Computed values

At the mBEEF level, GeSi₅C₂(112̄0) surface (P3m1) (8.4 Å thick layer) (remark: doubtful: it includes the strain energy of another functional's geometry) shows a surface energy γ of 0.6 J/m². At the HSE06+D3 level, a 2D form of AlPSiS (P3m1) (2L) (remark: doubtful: two programs disagree under rVV10) shows an electron effective mass m* of 0.74 m_0. At the r2SCAN level, CaLaIr (Pnma) shows an a of 8.165 angstrom, a length of lattice vector b of 4.480 angstrom and a unit cell dimension c of 8.791 angstrom. According to MS2, Mg14NbGa (P-6m2) has a density of states N(E) averaged over approximately EF ± 0.4 eV of 0.462 states/eV per atom. According to r2SCAN, FrLuS₂(112̄0) surface (R3̄m) (4.0 Å thick layer) has a VBM depth below vacuum of 5.1 eV. At the HSE06 level, LaIr₂Al₃(110) surface (Cmcm) (18.5 Å thick layer) (remark: doubtful: it includes the strain energy of another functional's geometry) shows a surface energy γ of 1.7 J/m². According to rVV10, Sb_Hf (site 2 of 3) in Hf₃ZrS₇Se (P3m1) (1 out of 12) has a ΔE_sub of 4.2 eV. According to PBEsol, Li₂TeF₆(101̄0) surface (P3̄1m) (13.1 Å thick layer) has a surface energy γ of 0.3 J/m².